We ran hybrid DFT (HSE06) on an O vacancy plus F close to the interface between Al2O3 and the cation-terminated (001) face of In0.5Ga0.5As (0.1 Å from interface 1 into the In0.5Ga0.5As, whose upper (001) face is cation-terminated and abuts Al2O3) (remark: one site in one model; includes a wider rearrangement of the stack; not checked against measurements) and found that its binding energy (positive if bound) relative to interstitial F 4.3 Å into the amorphous Al2O3 (Fermi level at the VBM of In0.5Ga0.5As) is 1.03 eV, its binding energy (positive if bound) relative to interstitial F 4.3 Å into the amorphous Al2O3 (Fermi level at mid-gap of In0.5Ga0.5As) is 0.51 eV and its binding energy (positive if bound) relative to interstitial F 4.3 Å into the amorphous Al2O3 (Fermi level at the CBM of In0.5Ga0.5As) is -0.01 eV.